According to DFT-r2SCAN, monoclinic TlPdPt (C2/m, no. 12) has a mean bond length between the Tl site and its 12 nearest neighbours of 2.936 Å.